Q: What does r²SCAN give for He_i in NaCl-type zirconium monophosphide?
A: The binding energy of an extra helium atom to the host lattice is -3.05 eV, the volume change on inserting one He atom is 8.4 Å^3 and the net cell magnetic moment change ΔM for one added He atom is 0.00 Bohr magnetons.

Task: estimate the r²SCAN result for He_i in C2GaSc2Ta [P6_3/mmc, #194].
Answer: binding energy of an extra helium atom to the host lattice -1.17 eV, volume change on inserting one He atom 4.6 Å^3 and net cell magnetic moment change ΔM for one added He atom 0.00 Bohr magnetons